## ZnSiO3 (zinc metasilicate) in R3c, no. 161
rigid-ion Morse (force field) results
elastic constant C44: 50.75 GPa
Poisson's ratio (Hill average): 0.326
longitudinal speed of sound in a polycrystal: 7.393 km/s
transverse speed of sound in a polycrystal: 3.761 km/s
elastic Debye temperature: 606.6 K

## Li3NaS4Ti in P-43m, no. 215
DFT (PBEsol) results
elastic constant C44: 4.65 GPa
Poisson's ratio (Hill average): 0.347
longitudinal speed of sound in a polycrystal: 4.419 km/s
transverse speed of sound in a polycrystal: 2.139 km/s
elastic Debye temperature: 253.7 K

## ordered CuS0.4Se0.2Te0.4 in R3m, no. 160
PET-OMat-S (machine-learned potential) results
elastic constant C44: 11.25 GPa
Poisson's ratio (Hill average): 0.425
longitudinal speed of sound in a polycrystal: 3.811 km/s
transverse speed of sound in a polycrystal: 1.376 km/s
elastic Debye temperature: 168.8 K

## BaLiSb2Sc in I-4m2, no. 119
MACE-MPA-0 (machine-learned potential) results
elastic constant C44: 11.54 GPa
Poisson's ratio (Hill average): 0.287
longitudinal speed of sound in a polycrystal: 3.105 km/s
transverse speed of sound in a polycrystal: 1.698 km/s
elastic Debye temperature: 180.7 K

## CSiSn in P-3m1, no. 164
PET-OMat-S (machine-learned potential) results
elastic constant C44: 37.77 GPa
Poisson's ratio (Hill average): 0.242
longitudinal speed of sound in a polycrystal: 5.847 km/s
transverse speed of sound in a polycrystal: 3.409 km/s
elastic Debye temperature: 428.1 K

## Zr3IrCuNiAl3 in P-6
PET-OMat-S (machine-learned potential) results
elastic constant C44: 89.31 GPa
Poisson's ratio (Hill average): 0.317
longitudinal speed of sound in a polycrystal: 5.263 km/s
transverse speed of sound in a polycrystal: 2.724 km/s
elastic Debye temperature: 354.4 K

## CdP2Pb in I-42d, no. 122
r2SCAN meta-GGA results
elastic constant C44: 36.34 GPa
Poisson's ratio (Hill average): 0.297
longitudinal speed of sound in a polycrystal: 3.950 km/s
transverse speed of sound in a polycrystal: 2.123 km/s
elastic Debye temperature: 235.0 K

## Al2CuSbSe2 in I-4m2, no. 119
DFT (PBEsol) results
elastic constant C44: 35.73 GPa
Poisson's ratio (Hill average): 0.312
longitudinal speed of sound in a polycrystal: 4.692 km/s
transverse speed of sound in a polycrystal: 2.454 km/s
elastic Debye temperature: 283.7 K

## AgGaHg2S4 in I-42m, no. 121
DFT-LDA results
elastic constant C44: 25.79 GPa
Poisson's ratio (Hill average): 0.379
longitudinal speed of sound in a polycrystal: 3.848 km/s
transverse speed of sound in a polycrystal: 1.701 km/s
elastic Debye temperature: 202.3 K

## MoV in Pm-3m, no. 221
BEEF-vdW results
elastic constant C44: 51.85 GPa
Drude plasma energy (mean over directions): 7.685 eV
resistivity times mean free path, ρλ (mean over directions): 6.171 10⁻¹⁶ Ω m²
Poisson's ratio (Hill average): 0.355
longitudinal speed of sound in a polycrystal: 6.145 km/s
transverse speed of sound in a polycrystal: 2.914 km/s

## Ba3FInO4 in I4/mcm, no. 140
SevenNet-l3i5 (machine-learned potential) results
elastic constant C44: 16.19 GPa
Poisson's ratio (Hill average): 0.345
longitudinal speed of sound in a polycrystal: 4.084 km/s
transverse speed of sound in a polycrystal: 1.986 km/s
elastic Debye temperature: 248.9 K

## Ag2CuNbTe4 in P-42m, no. 111
PET-OMAD-S (machine-learned potential) results
elastic constant C44: 11.93 GPa
Poisson's ratio (Hill average): 0.268
longitudinal speed of sound in a polycrystal: 2.567 km/s
transverse speed of sound in a polycrystal: 1.445 km/s
elastic Debye temperature: 155.5 K

## Ba2FeInO6 in Fm-3m, no. 225
DFT (PBEsol) results
remark: not the ground state
elastic constant C44: 82.50 GPa
Poisson's ratio (Hill average): 0.266
longitudinal speed of sound in a polycrystal: 6.093 km/s
transverse speed of sound in a polycrystal: 3.441 km/s
elastic Debye temperature: 485.8 K

## InKSi in P-6m2, no. 187
DFT (PBEsol) results
elastic constant C44: 9.22 GPa
Poisson's ratio (Hill average): 0.231
longitudinal speed of sound in a polycrystal: 4.069 km/s
transverse speed of sound in a polycrystal: 2.405 km/s
elastic Debye temperature: 253.2 K

## AgCuZr in P4/nmm, no. 129
MACE-MPA-0 (machine-learned potential) results
remark: doubtful: it relaxed to a cell whose proportions differ from the given one's by over 8%
elastic constant C44: 53.08 GPa
Poisson's ratio (Hill average): 0.353
longitudinal speed of sound in a polycrystal: 4.008 km/s
transverse speed of sound in a polycrystal: 1.910 km/s
elastic Debye temperature: 244.8 K

## AgF6RbTi in P312, no. 149
SevenNet-l3i5+D3(BJ) (machine-learned potential) results
elastic constant C44: 10.96 GPa
Poisson's ratio (Hill average): 0.346
longitudinal speed of sound in a polycrystal: 3.044 km/s
transverse speed of sound in a polycrystal: 1.477 km/s
elastic Debye temperature: 185.9 K